Calculated properties

We ran LC-ωPBE-D3(BJ)/SMD//B3LYP-D4 on the aqueous cleavage of the Ge-O bond of Ge(OGeH3)2(OH)-OGeH3 (a cluster model of GeO2) by H2O2 (keeping its O-O bond) (3 further explicit waters, etchant at 1 mol/L, associative path) (remark: this method missed its lab check) and found that its Gibbs energy barrier at 25 °C (largest rise from the reactants or any minimum reached first) is 72.7 kJ/mol and its log10 of the Eyring rate per bond in s⁻¹ (25 °C, 1 mol/L of etchant) is 0.1.
We ran DD-PBE0 on HSE06 geometries on Zr-site Ti in m-ZrO₂ (charge -1, spin 1/2, about C1 symmetry, nucleus: Zr with 7 O at 2.08 to 2.27 Å, 3.45 Å from the atom with the most spin) (remark: hardly checked against measurements for such a metal; the isotropic part is numerically unsure by about 3 MHz; the isotropic part lacks core polarization) and found that its isotropic ⁹¹Zr hyperfine coupling a is -2.98 MHz.
We ran ωB97M-V//r2SCAN+rVV10 on the ligand transfer F* + ZrCl4 → Cl* + ZrFCl3, which hands Cl to a top Zn atom (originally bonded to 4 F and 1 O) on fluorinated wz-ZnO(101̄0), 11.9 F nm⁻² (1.34 nm^2 surface supercell) (remark: r2SCAN+rVV10 missed its lab check on barriers; a higher saddle may lie on the way; the surface is metastable, as it has a lower form) and found that its transition-state energy (relative to the separated reactants) is -1.97 eV and its reverse barrier (from the adsorbed products) is 0.58 eV.
When the reaction NiCp(NO)* → Ni(NO)* + (Cp)* on Al/Ni-terminated NiAl(110) precovered with 12.8 Al per nm² (0.94 nm² cell) is calculated with rev-vdW-DF2 (remark: this method missed its lab check on clean surfaces' barriers; the surface itself rearranges; the clean surface was searched harder than the layer; it binds differently on the clean surface), the energy of the transition state less that on the clean surface, both relative to the gas is -2.80 eV.
When the second intermediate in the aqueous cleavage of the Si-Si bond of SiH(OSiH3)(SiH3)-SiH3 (a cluster model of silicon's native oxide) by NH2O⁻ (3 further explicit waters, etchant at 1 mol/L, associative path; at this point: with the bond broken and a new group on the center) is calculated with B3LYP-D4/C-PCM, the Si-Si distance (bond to the leaving group) is 3.357 Å.
We ran optB88-vdW//rev-vdW-DF2 on AlClI₂ on θ-CuAl₂(101), Al/Cu termination (remark: the same calculation in rev-vdW-DF2 missed its lab check on binding energies; some starts fell apart, so it may be short-lived) and found that its harmonic free energy of adsorption at 10 Pa (200 °C) is -0.58 eV, its harmonic free energy of adsorption at 10 Pa (300 °C) is -0.31 eV and its harmonic free energy of adsorption at 10 Pa (400 °C) is -0.06 eV.
We ran r2SCAN with semicore states on an O atom (bonded to 3 Ga at 1.86 to 1.94 Å) (the lower in coupling of 2 such) in glassy Ga₂O₃ (defect-free quenched configuration #6) (remark: such values missed their lab check; a learned potential made the glass) and found that its quadrupole coupling C_Q of ¹⁷O is 5.41 MHz.
We ran DFT-HSE06 on a near-interfacial V_O center in the Al₂O₃ (amorphous)/β-Ga₂O₃(2̄01) stack (3.3 Å into the β-Ga₂O₃ layer from interface 1, site with 3 gallium neighbours) (remark: one site in one model; a metastable level; this method missed its lab check) and found that its transition level above valence band of β-Ga2O3 (+2/+1) is 3.26 eV, its transition level below conduction band of β-Ga2O3 (+2/+1) is 0.94 eV, its transition level above valence band of amorphous Al2O3 (+2/+1) is 2.57 eV, its transition level below conduction band of amorphous Al2O3 (+2/+1) is 2.87 eV, its transition level above valence band of β-Ga2O3 (+1/0) is 2.86 eV and its transition level below conduction band of β-Ga2O3 (+1/0) is 1.33 eV.
When the reaction Pt(CH3)2(CO)2* → Pt(CH3)2(CO)* + CO* on Si-terminated PtSi(011) (axes b < a < c) precovered with 17.7 Pt per nm² (cell cross-section 1.58 nm^2) is calculated with rev-vdW-DF2 (remark: this method missed its lab check on clean surfaces' barriers), the energy of the transition state relative to the gas-phase reactant is -2.39 eV.
We ran r2SCAN-D4//ωB97X-D3(BJ) on the W(OH)₃Cl₂···H₂O precursor complex on the gas-phase protolysis pathway to W(OH)₄Cl + HCl (spin doublet) (remark: not checked against measurements; strong spin-orbit coupling is left out) and found that its enthalpy at 298 K relative to the separated reactants is -62.0 kJ/mol.
We ran DFT-r2SCAN on a pair made of Si-site Mg and Si-site Be in 4H-SiC (P6₃mc, No. 186) (Si_k–Si_k site pair, M(q = -2) = 0 μ_B, M(q = -3) = 1 μ_B, with the q = -3 state metastable) (remark: the spin is unsure; the pair isn't bound at some charges; this method missed its lab check) and found that its transition level above valence band (-2/-3) is 1.24 eV and its transition level below conduction band (-2/-3) is 1.36 eV.
We ran harmonic transition-state theory on optB88-vdW//rev-vdW-DF2 on the reaction Al(CH₃)₃* → Al(CH₃)₂* + CH₃* on Rh(111) precovered with 1.3 acac per nm² (1.57 nm² cell, acac: acetylacetonate) (remark: the same calculation in rev-vdW-DF2 missed its lab check on clean surfaces' barriers; may be too fast, as any rise to the separated fragments isn't counted) and found that its log10 of the forward rate constant in s⁻¹ (200 °C) is 13.0, its log10 of the forward rate constant in s⁻¹ (300 °C) is 12.9, its log10 of the forward rate constant in s⁻¹ (400 °C) is 12.8 and its log10 of the reaction probability per collision from the gas (300 °C, if the layer doesn't block it) is 0.0.